Crystal, Case, Theory, Remark, Mean energy of the third-lowest Sc d level in the conduction band (above the valence band edge) [eV], Bottom of the third-lowest Sc d level in the conduction band (above the valence band edge) [eV], Top of the third-lowest Sc d level in the conduction band (above the valence band edge) [eV], Filling of the third-lowest Sc d level in the conduction band [%], Share on Sc of the third-lowest Sc d level in the conduction band [%]
"GaP:Sc (F-43m, N_Sc = 7.7×10²⁰ cm⁻³, 3.12% of Ga sites)", "regularly spaced neutral dopants, constrained to the pristine r2SCAN cell, no SO coupling", HSE06 on r²SCAN geometries, not checked against measurements, 3.19, 3.19, 3.19, 0.0, 26